Simulation summary

1. amorphous InGaZnO4, O atom (bonded to 1 In, 1 Ga and 2 Zn; 3.00 Å from the defect) at an O vacancy (charge 0; the missing O was bonded to 1 In, 2 Ga and 1 Zn; nearest metals In at 1.6 Å, Zn at 2.0 Å, Ga at 2.3 Å, Ga at 2.5 Å and Ga at 2.8 Å): r²SCAN (remark: not checked against measurements; a learned potential made the glass; with the core hole its sign may differ) initial-state contribution to the O 1s binding energy shift from the average over O atoms in the defect-free film 0.71 eV, change in the atom's initial-state O 1s binding energy on introducing the defect 0.12 eV